{"formula": "In₂O₃ (amorphous)", "case": "In atom (bonded to 7 O; 3.68 Å from the defect) at interstitial H (charge -1; as a hydroxyl; nearest metals In at 2.6 Å, In at 2.7 Å, In at 2.7 Å, In at 2.7 Å and In at 2.9 Å)", "xc": "LAK on r2SCAN geometries", "remark": "such values missed their lab check, which had only other elements; a learned potential made the glass; it may ionize in a larger cell; metals trap two of the electrons, and in HSE06 such forms are almost never as stable as charge +1", "QCC C_Q for In-115 [MHz]": 148}
{"formula": "amorphous In-Ga oxide (In:Ga = 1:2)", "case": "Ga atom (with a share of the trapped electrons; neighbours O at 1.84, 1.89 and 1.94 Å; nearest metal In at 2.55 Å; 1.39 Å from the defect) at an O vacancy (charge 0; the missing O was bonded to 2 In and 1 Ga; nearest metals Ga at 1.4 Å, In at 2.1 Å, In at 2.5 Å, Ga at 2.9 Å and Ga at 3.3 Å)", "xc": "DFT (r2SCAN)", "remark": "a learned potential made the glass", "Δns in the atomic sphere relative to the same atom without the defect": 0.14}
{"formula": "α-cristobalite SiO2(101) with 4.9 single silanols per nm²", "case": "band of the symmetric C-H stretch of CH3 bonded to Si (3 modes per cell) at the reacting site before the step O-SiMe3* + AlMe2(OiPr) → O-AlMe(OiPr)* + SiMe4 (earlier: SiMe3(NMe2) binds at O-H and loses NMe2 as HNMe2), 1.6 nm² cell", "xc": "r2SCAN+rVV10", "remark": "not checked against measurements", "IIR per cell (E ⊥ surface) [km/mol]": 2.1}
{"formula": "monoclinic HfO₂", "sg": "P2₁/c", "case": "fluorine–scandium complex (FO–ScHf), in its lowest form at each charge", "xc": "DD-r2SCAN", "remark": "not checked against measurements", "(0/+) CTL above the VBM [eV]": 0.72, "dε(+1/0)/dP, referenced to the VBM [meV/GPa]": 2, "pressure coefficient of the depth of the (+1/0) charge transition level below the conduction band edge [meV/GPa]": 6}
{"formula": "amorphous GeO2", "case": "one NH3 molecule, at one cell's lowest site, centred 2.58 Å from the nearest atom of the undisturbed glass, closest contact N to Ge 2.02 Å, at rest", "xc": "r2SCAN+rVV10", "remark": "a learned potential made the glass", "highest harmonic frequency of the guest (host atoms fixed) [cm^-1]": 3470, "guest harm. vib. freq. (2nd highest, glass fixed) [cm^-1]": 3390, "3rd highest harmonic normal-mode frequency of the gas species with the glass network fixed [cm^-1]": 3290, "4th highest harmonic frequency of the guest (host atoms fixed) [cm^-1]": 1630, "5th highest harmonic frequency of the guest (host atoms fixed) [cm^-1]": 1610, "6th highest harmonic frequency of the guest (host atoms fixed) [cm^-1]": 1320}
{"formula": "amorphous oxide with a metal composition of In:Ga:Zn = 1:2:1", "case": "Ga atom (neighbours O at 1.93, 1.94, 1.95 and 2.14 Å; H at 1.59 Å; nearest metal Zn at 2.88 Å; 1.59 Å from the defect) at an O vacancy holding one H (charge -1; as H on metal; the missing O was bonded to 1 In, 1 Ga and 1 Zn; nearest metals In at 1.6 Å, Zn at 1.9 Å, Ga at 2.1 Å, Ga at 3.1 Å and Ga at 3.3 Å)", "xc": "HSE06 ΔSCF on r2SCAN geometries", "remark": "not checked against measurements; a learned potential made the glass; it may ionize in a larger cell; metals trap two of the electrons, and in HSE06 such forms are almost never as stable as charge +1; includes a lasting rearrangement of the glass; without the cell's charged background, about 0.2 eV higher per unit of positive charge", "Ga 2p XPS binding energy shift vs. the mean over Ga atoms in the defect-free film [eV]": 0.01}
{"formula": "As substituting for Si at the Σ9 (221)[1-10] symmetric tilt grain boundary in diamond-cubic Si", "case": "substituting on the most open Si site, charge +1, one solute atom per 1.33 nm²", "xc": "DFT (r2SCAN)", "remark": "not checked against measurements; no finite-size charge correction", "solute binding energy relative to a substitutional site in bulk Si, negative if bound [eV]": -0.10}
{"formula": "exchange reaction TaHCl₄(g) + BH₃(g) → TaH₂Cl₃(g) + BH₂Cl(g)", "xc": "collision-limit rate theory on ωB97M-V//ωB97X-D3(BJ)", "remark": "not checked against measurements; no saddle was found, and the real rate may be far lower; the pair may be trapped as a complex", "upper bound on log10(reaction probability per collision) at 100 °C (high-pressure limit)": -5.3, "upper bound on log10(reaction probability per collision) at 200 °C (high-pressure limit)": -4.1, "upper bound on log10(reaction probability per collision) at 300 °C (high-pressure limit)": -3.3, "upper bound on log10(reaction probability per collision) at 400 °C (high-pressure limit)": -2.7}
{"formula": "O vacancy in the vicinity of the a-SiO₂/a-ZrO₂ interface", "case": "0.6 Å into the amorphous ZrO2 from interface 2, at a site bonded to 1 Si + 2 Zr", "xc": "DFT (r2SCAN)", "remark": "one site in one model; a metastable level in HSE06; a nearby site is lower; a lower state of another sort isn't counted; includes a wider rearrangement of the stack; the same calculation in HSE06 missed its lab check", "ε(+1/0) − E_VBM, a-ZrO₂ [eV]": 1.86}
{"formula": "aqueous conversion of [Fe(C6H5O7)(OH)(H2O)2]²⁻ (octahedral, quintet, ligand bound by 1 alcohol OH and 2 carboxyl O, protonated at coordinated alcohol O) to [Fe(C6H5O7)(OH)(H2O)]²⁻ (trigonal bipyramidal, quintet, ligand bound by 1 alcohol OH and 2 carboxyl O, protonated at coordinated alcohol O)", "case": "balanced by liquid water; ligand, in any protonation state: citrate", "xc": "LC-ωPBE-D3(BJ)/SMD//B3LYP-D4 with no outer waters", "remark": "not checked against measurements", "ΔG°(25 °C) [kJ mol⁻¹]": -2.4}
{"formula": "Nb_2 on clean InP(110)", "case": "lowest form found, including any reaction with the surface", "xc": "r2SCAN+rVV10", "remark": "this method missed its lab check; may include a change of the surface itself; an atom lies within the surface; the lowest form lies wholly beneath the top layer; it reacts with the surface, and a lower structure may well be missing", "cluster binding energy per atom vs. separated adatoms on the surface (positive = bound) [eV]": 0.23}
{"formula": "wurtzite AlN", "case": "hafnium–yttrium complex (HfAl–YAl), charge -1, spin 1, about Cs symmetry, nucleus: N with 3 Al at 1.86 to 1.88 Å, 1 Hf at 2.12 Å and 1 Y at 2.97 Å, 2.12 Å from the atom with the most spin", "xc": "DD-PBE0 on HSE06 geometries", "isotropic hyperfine parameter A_iso of ¹⁴N [MHz]": 4.30, "dipolar hyperfine coupling T of ¹⁴N (A∥ = A_iso + 2T) [MHz]": -0.88, "CQ(¹⁴N) [MHz]": -0.94, "local spin population from Voronoi analysis [electrons]": 0.102}
{"formula": "hydroxylated m-ZrO₂(1̄11) at a bridging OH coverage of 4.5 nm⁻²", "case": "C atom (in C7H11NZr; bonded to 3 H and N; one of 2 alike) of the adsorbed product of the step O-H* + O-Zr(C5H5)(NMe2)2* → (O)2Zr(C5H5)(NMe2)* + HNMe2 (earlier: ZrCp(NMe2)3 binds at O-H and loses NMe2 as HNMe2), coverage 0.75 per nm²", "xc": "PBEsol ΔSCF on r2SCAN+rVV10 geometries", "remark": "its lab check passed, but had no case like this; the product may have lower forms", "C 1s binding energy (referenced to the vacuum level of the adsorbate-free surface, calibrated to one measured line) [eV]": 289.88}
{"formula": "gaseous dimethyl sulfide (Me2S)", "case": "S atom (bonded to 2 C), isolated molecule", "xc": "CCSD(T) with a fixed core hole on r2SCAN+rVV10 geometries", "S 2p3/2 XPS peak shift in binding energy, referenced to S with 2 bonded H neighbours in H₂S vapour [eV]": -1.22}
{"formula": "O vacancy with 2 La substituting for 2 neighboring Hf near the a-HfO₂/a-In₂O₃ interface", "case": "1.0 Å into the amorphous HfO2 from interface 1", "xc": "hybrid DFT (HSE06)", "remark": "one site in one model; a metastable level; involves a charge at which the stack's own anions bond to each other; this method missed its lab check", "ε(+2/+1) − E_VBM, a-In₂O₃ [eV]": 1.83}
{"formula": "As on W's site in free-standing monolayer 2H-WSe2", "xc": "r2SCAN+rVV10+SOC", "remark": "such values missed their lab check", "(2-/-) CTL above the VBM [eV]": 1.87, "(2-/-) CTL below the CBM [eV]": -0.45, "ε(-1/-2) vs. vacuum [eV]": -3.22}
{"formula": "amorphous InGaO_x (In/Ga = 1/5)", "case": "O atom (bonded to 1 In and 2 Ga; 3.09 Å from the defect) at an O vacancy (charge +2; the missing O was bonded to 1 In and 2 Ga; nearest metals Ga at 1.7 Å, Ga at 2.3 Å, In at 2.5 Å, Ga at 3.0 Å and Ga at 3.2 Å)", "xc": "DFT (r2SCAN)", "remark": "not checked against measurements; a learned potential made the glass; without the cell's charged background, about 0.2 eV higher per unit of positive charge; with the core hole its sign may differ", "initial-state oxygen 1s core-electron binding energy minus its mean value in the film without defects [eV]": 0.18, "O 1s BE shift (initial state only, same atom, defective minus pristine) [eV]": 0.10}
{"formula": "dissociation of adsorbed Rh(acac)(CO)₂ into adsorbed Rh(acac)(CO) and CO on Rh(211) holding 11.2 H adatoms per nm²", "case": "1.78 nm² cell, acac: acetylacetonate", "xc": "rev-vdW-DF2", "length of the breaking Rh-C bond in the transition state [Å]": 2.46, "ν_imag of the transition state (magnitude, slab frozen) [cm^-1]": 161, "Bader charge on the adsorbate in the transition state (net) [e]": -0.52, "zero-point energy correction to the forward activation energy [eV]": -0.02}
{"formula": "cubic GaSb", "case": "copper-on-gallium substitution (CuGa), in its lowest form at each charge", "xc": "hybrid DFT (HSE06)", "remark": "not checked against measurements", "V_rel (q = -2, EF = VBM) [Å3]": -6.8, "V_rel (q = -2, EF = CBM) [Å3]": -55.9, "slope of defect formation energy vs. (001) biaxial tensile strain, charge state -2, Fermi level at VBM [meV/%]": 26, "slope of defect formation energy vs. tensile strain, uniaxial stress along [110], charge -2, Fermi level at the valence band edge [meV/%]": 13}
{"formula": "single Ni adatom on Cu(111) with both in-plane lattice constants reduced by 1.5%", "xc": "r2SCAN+rVV10", "remark": "not checked against measurements; functionals disagree on its spin", "adatom migration barrier for hopping in the most favorable direction [eV]": 0.047}
{"formula": "cubic Y₂O₃", "sg": "Ia3̄", "case": "fluorine–zirconium complex (FO–ZrY), in its lowest form at each charge", "xc": "DD-r2SCAN", "remark": "the supercell may bias an open shell's anisotropy; not checked against measurements", "lowest (most negative or least positive) strain derivative of the formation energy among defect orientations, (001) biaxial tension, charge state -1, Fermi level at the valence band maximum [meV/%]": -58, "maximum dE_f/dε over defect orientations for biaxial tensile strain in the (001) plane, q = -1, EF at the VBM [meV/%]": -18, "strain derivative of the defect formation energy for uniaxial stress along [110] (tensile strain positive), charge state -1, EF at the VBM, minimum over defect orientations [meV/%]": -46, "maximum strain derivative of the defect formation energy over orientations, uniaxial tension along [110], charge state -1, Fermi level at the VBM [meV/%]": 22}
{"formula": "normal spinel MgAl₂O₄", "case": "ruthenium-on-aluminum substitution (RuAl)", "xc": "DFT (r2SCAN)", "minimum Ru–O interatomic distance in charge state +2 [Å]": 1.95, "off-center distance of the Ru dopant, charge state +2 [Å]": 0.00, "minimum Ru–O interatomic distance in charge state +1 [Å]": 1.97, "off-center distance of the Ru dopant, charge state +1 [Å]": 0.01, "minimum Ru–O interatomic distance in charge state 0 [Å]": 2.05, "off-center distance of the Ru dopant, charge state 0 [Å]": 0.01}
{"formula": "amorphous InGaO_x (In/Ga = 2/1)", "case": "O atom (bonded to 3 Ga at 1.83 to 2.22 Å), defect-free, quenched sample 6", "xc": "r2SCAN with semicore states", "remark": "such values missed their lab check; a learned potential made the glass", "¹⁷O C_Q [MHz]": 5.22}
{"formula": "amorphous HfO2 on amorphous SiO2", "case": "O atom (bonded to 1 Si at 1.59 Å and 1 Hf at 2.08 Å with an angle of 131°; 2.5 Å from the defect's centre; 0.5 Å into the amorphous SiO2 from the interface) at interstitial H (charge -1; 0.4 Å into the amorphous SiO2 from the interface) in a stack", "xc": "PBEsol ΔSCF on HSE06 geometries", "remark": "atoms' shifts narrowly missed their lab check; one small model of the interface; includes a wider rearrangement of the stack", "O 1s chemical shift relative to the same atom in the absence of the defect [eV]": -0.13, "O 1s chemical shift due to initial-state effects, relative to the same atom in the defect-free system [eV]": -0.13, "final-state relaxation contribution to the O 1s BE shift vs. the same atom with no defect [eV]": 0.00}
{"formula": "the reaction Ta(N(CH3)2)5* + H* → Ta(N(CH3)2)4* + HN(CH3)2* on N-terminated ε-TaN(10-11)", "xc": "rev-vdW-DF2", "remark": "this method missed its lab check; the barrier may be far too high, as the path may not begin at the reactant's lowest pose; only an estimate, as no saddle converged", "activation energy relative to the separately adsorbed reactants [eV]": 1.78}
{"formula": "bare α-Al2O3(0001)", "case": "ligand transfer O* + PCl3 → O-PCl2* + Cl*, which hands Cl to a top Al atom (originally bonded to 3 O), 1.37 nm² cell", "xc": "rev-vdW-DF2//r2SCAN+rVV10", "remark": "not checked against measurements", "energy change of reaction from isolated reactants to product, best site found [eV]": -1.79}
{"formula": "aqueous-phase scission of the silicon–oxygen bond in Si(OH)₂F-OSi(OH)₃ (a molecular model for SiO₂) by HF", "case": "1 further explicit water, etchant at 1 mol/L, associative path", "xc": "r2SCAN-D4/SMD//B3LYP-D4", "remark": "this method missed its lab check; the change with temperature is unreliable", "log10 of the pseudo-first-order Eyring rate constant per bond in s⁻¹ at 80 °C and 1 mol/L etchant": 4.7}
{"formula": "bare Ru(0001)", "case": "one impact of a neutral 75 eV Ar atom, incident along the normal, aimed at a point 0.1 Å from the highest Ru atom, on a line that passes 0.10 Å from Ru at the top and 1.48 Å from Ru 2.0 Å below the top, slab at 0 K, at the moment of the greatest force on the projectile", "xc": "DFT (r2SCAN)", "remark": "not checked against measurements; one trajectory, not a mean", "potential energy with respect to the substrate at rest and the projectile at infinite separation [eV]": 55.27}
{"formula": "amorphous GaZnO_x (Ga/Zn = 5/1)", "case": "O atom (bonded to 3 Ga; 2.73 Å from the defect) at an O vacancy holding one H (charge +1; as H on metal; the missing O was bonded to 3 Ga; nearest metals Ga at 1.8 Å, Ga at 1.8 Å, Ga at 2.0 Å, Zn at 2.9 Å and Ga at 3.0 Å)", "xc": "HSE06 on r2SCAN geometries", "remark": "such values missed their lab check; a learned potential made the glass", "¹⁷O C_Q [MHz]": 4.46}
{"formula": "bare (0001)-oriented cobalt surface", "case": "O atom (bonded to 2 H, and to Co of the surface) of intact adsorbed H2O, coverage 1.19 per nm²", "xc": "r2SCAN ΔSCF on r2SCAN+rVV10 geometries", "remark": "not checked against measurements", "O 1s BE shift from O with 2 bonded H neighbors in H₂O vapor (WF of the adsorbate-free surface added) [eV]": -1.62, "oxygen 1s chemical shift (initial-state part, relative to oxygen bonded to 2 H in H₂O vapour, after adding the work function of the surface without adsorbates) [eV]": 2.20, "final-state (FS) term of the O 1s CLS (ref. O bound to 2 H in H₂O gas, adsorbate-free surface WF added) [eV]": -3.82}
{"formula": "Si–Si bond scission in SiH₃-SiH₃ (Si cluster model) by aqueous HF₂⁻", "case": "4 further explicit waters, etchant at 1 mol/L, associative path", "xc": "ωB97M-V/SMD//B3LYP-D4", "remark": "this method missed its lab check", "gas-phase electronic contribution to ΔG‡ at 25 °C [kJ mol⁻¹]": 30.1, "ΔΔG‡_solv (continuum model, 25 °C) [kJ mol⁻¹]": 28.5, "ZPE part of the Gibbs barrier (25 °C) [kJ mol⁻¹]": -5.8, "thermal enthalpy term in the activation free energy at 25 °C [kJ mol⁻¹]": 0.9, "−TΔS contribution to ΔG‡ at 25 °C [kJ mol⁻¹]": 43.2}
{"formula": "4H-SiC", "sg": "P63mc", "case": "vanadium (V, which isn't a vacancy) on Si's site next to interstitial F, 4H polytype, charge -1, spin 1/2, on the hexagonal site of Si, about Cs symmetry, nucleus: Si with 4 C at 1.84 to 1.89 Å, 3.11 Å from the atom with the most spin, mean of 2 alike", "xc": "r2SCAN on HSE06 geometries", "local spin population from Voronoi analysis [electrons]": 0.005}